Computed values

We ran scalar-relativistic r²SCAN on a free pair of neutral sodium and silver atoms (lowest-energy electronic solution found, vs. two non-interacting atoms) (remark: not checked against measurements) and found that its pair interaction energy at an interatomic distance of 0.5 Å is 1010.8 eV, its pair interaction energy at an interatomic distance of 0.6 Å is 571.0 eV, its pair interaction energy at an interatomic distance of 0.7 Å is 341.6 eV, its pair interaction energy at an interatomic distance of 0.8 Å is 213.9 eV, its pair interaction energy at an interatomic distance of 0.9 Å is 138.1 eV and its pair interaction energy at an interatomic distance of 1 Å is 90.30 eV.

We ran scalar-relativistic Hartree-Fock on a free pair of neutral chromium and technetium atoms (lowest-energy electronic solution found, vs. two non-interacting atoms) (remark: not checked against measurements) and found that its pair interaction energy at an interatomic distance of 0.6 Å is 963.9 eV, its pair interaction energy at an interatomic distance of 0.7 Å is 531.8 eV, its pair interaction energy at an interatomic distance of 0.8 Å is 296.3 eV, its pair interaction energy at an interatomic distance of 0.9 Å is 171.4 eV, its pair interaction energy at an interatomic distance of 1 Å is 102.6 eV and its pair interaction energy at an interatomic distance of 1.1 Å is 63.28 eV.